According to r2SCAN, a Ga atom (bonded to 4 O; 2.99 Å from the defect) at an O vacancy holding one H (charge +1; as H on metal; the missing O was bonded to 2 Ga and 1 Zn; nearest metals Zn at 1.7 Å, Ga at 1.8 Å, Ga at 3.1 Å, Ga at 3.3 Å and Ga at 3.3 Å) in a-GaZnO (Ga:Zn = 2:1) (remark: such values missed their lab check; a learned potential made the glass) has a ⁷¹Ga quadrupole coupling C_Q (eQV_zz/h) of -17.0 MHz and an electric field gradient asymmetry parameter of 0.44.

At the LAK on r²SCAN geometries level, a Ga atom (bonded to 4 O; 1.45 Å from the defect) at an O vacancy (charge +2; the missing O was bonded to 3 Ga; nearest metals Ga at 1.4 Å, Ga at 2.0 Å, Ga at 2.3 Å, Ga at 2.7 Å and Ga at 3.3 Å) in amorphous Ga2O3 (remark: such values missed their lab check; a learned potential made the glass) shows a ⁷¹Ga quadrupole coupling C_Q (eQV_zz/h) of -16.3 MHz.

At the LAK on r²SCAN geometries level, a Ga atom (bonded to 4 O; 3.27 Å from the defect) at interstitial H (charge -1; as a hydroxyl; nearest metals Zn at 2.5 Å, Zn at 2.6 Å, Zn at 3.0 Å, Ga at 3.0 Å and Zn at 3.2 Å) in a-GaZnO (Ga:Zn = 1:1) (remark: such values missed their lab check; a learned potential made the glass; metals trap two of the electrons) shows a ⁷¹Ga quadrupole coupling C_Q (eQV_zz/h) of 26.6 MHz.

At the LAK on r²SCAN geometries level, a Ga atom (with a share of the trapped electrons; neighbours O at 1.88, 1.89 and 1.96 Å; nearest metal Ga at 2.41 Å; 2.7 Å from the defect) at interstitial H (charge -1; as a hydroxyl; nearest metals Ga at 2.3 Å, Ga at 2.5 Å, Ga at 2.6 Å, Ga at 2.7 Å and Ga at 2.7 Å) in amorphous In-Ga oxide (In:Ga = 1:5) (remark: such values missed their lab check; a learned potential made the glass; metals trap two of the electrons, and in HSE06 such forms are almost never as stable as charge +1; includes a lasting rearrangement of the glass) shows a ⁷¹Ga quadrupole coupling C_Q (eQV_zz/h) of -32.0 MHz and an electric field gradient asymmetry parameter of 0.24.

According to LAK on r²SCAN geometries, a Ga atom (bonded to 4 O at 1.82 to 1.92 Å) (the higher in coupling of 2 such) in a-GaZnO (Ga:Zn = 1:2) (pristine structure from quench run 6) (remark: such values missed their lab check; a learned potential made the glass) has a ⁷¹Ga quadrupole coupling C_Q (eQV_zz/h) of 14.9 MHz.

According to r2SCAN, a Ga atom (bonded to 4 O; 3.03 Å from the defect) at an O vacancy (charge +2; the missing O was bonded to 1 In and 3 Ga; nearest metals Ga at 2.2 Å, Ga at 2.3 Å, Ga at 2.3 Å, In at 2.7 Å and Ga at 3.0 Å) in a-InGaO (In:Ga = 1:1) (remark: such values missed their lab check; a learned potential made the glass) has a ⁷¹Ga quadrupole coupling C_Q (eQV_zz/h) of -13.1 MHz and an electric field gradient asymmetry parameter of 0.29.

At the r2SCAN level, a Ga atom (bonded to 4 O; 3.49 Å from the defect) at interstitial H (charge -1; as a hydroxyl; nearest metals Ga at 2.5 Å, Ga at 2.6 Å, In at 2.6 Å, Ga at 2.8 Å and In at 2.8 Å) in a-InGaO (In:Ga = 1:2) (remark: such values missed their lab check; a learned potential made the glass; metals trap two of the electrons, and in HSE06 such forms are almost never as stable as charge +1; includes a lasting rearrangement of the glass) shows a ⁷¹Ga quadrupole coupling C_Q (eQV_zz/h) of 24.1 MHz and an electric field gradient asymmetry parameter of 0.51.

At the LAK on r²SCAN geometries level, a Ga atom (bonded to 4 O; 3.89 Å from the defect) at interstitial H (charge +1; as a hydroxyl; nearest metals Zn at 2.4 Å, Zn at 2.5 Å, Zn at 2.5 Å, Zn at 2.7 Å and In at 3.2 Å) in a-InGaZnO (In:Ga:Zn = 1:1:4) (remark: such values missed their lab check; a learned potential made the glass) shows a ⁷¹Ga quadrupole coupling C_Q (eQV_zz/h) of 2.8 MHz.